Simulation summary

Rh (Fm-3m), bound vacancy–bromine pair / RPBE on rescaled r2SCAN geometries (remark: not checked against measurements; the small cell strains the interstitial, raising its energy) / log10 of the vacancies per host atom needed to trap half of the Br (100 °C): -75.5 / log10 of the vacancies per host atom needed to trap half of the Br (400 °C): -42.7 / log10 of the vacancies per host atom needed to trap half of the Br (800 °C): -27.4
Ir (Fm-3m), bound vacancy–bromine pair / PBEsol on rescaled r2SCAN geometries (remark: not checked against measurements; the small cell strains the interstitial, raising its energy) / log10 of the vacancies per host atom needed to trap half of the Br (100 °C): -117.2 / log10 of the vacancies per host atom needed to trap half of the Br (400 °C): -65.9 / log10 of the vacancies per host atom needed to trap half of the Br (800 °C): -42.1
Mo (Im-3m), Br trapped at a vacancy / r2SCAN+rVV10 on rescaled r2SCAN geometries (remark: not checked against measurements; the small cell strains the interstitial, raising its energy) / log10 of the vacancies per host atom needed to trap half of the Br (100 °C): -115.0 / log10 of the vacancies per host atom needed to trap half of the Br (400 °C): -63.8 / log10 of the vacancies per host atom needed to trap half of the Br (800 °C): -40.1
W (Im-3m), bound vacancy–bromine pair / r²SCAN (remark: not checked against measurements; the small cell strains the interstitial, raising its energy) / log10 of the vacancies per host atom needed to trap half of the Br (100 °C): -136.6 / log10 of the vacancies per host atom needed to trap half of the Br (400 °C): -76.0 / log10 of the vacancies per host atom needed to trap half of the Br (800 °C): -47.9
NiAl (Pm-3m), V_Al–Br complex / PBEsol on rescaled r2SCAN geometries (remark: not checked against measurements; the small cell strains the interstitial, raising its energy; the lone vacancy reconstructs, with one Ni atom moved from its own site to a site of Al) / log10 of the vacancies per host atom needed to trap half of the Br (100 °C): -72.9 / log10 of the vacancies per host atom needed to trap half of the Br (400 °C): -40.2 / log10 of the vacancies per host atom needed to trap half of the Br (800 °C): -25.0